When gold cluster (n = 2) on a bare AlN(10-10) substrate (lowest-lying isomer found, unreacted with the support) is calculated with DFT (PBEsol) (remark: the same calculation in r2SCAN+rVV10 missed its lab check), the Eb/n relative to isolated adatoms (positive = attractive) is 0.74 eV, the reaction energy for cluster(N) → cluster(N−1) + isolated adatom, all adsorbed is 1.49 eV, the E_form per atom (vs. bulk metal) is 0.69 eV and the Eb = (E_slab + n E_atom − E_cluster/slab)/n is 3.04 eV.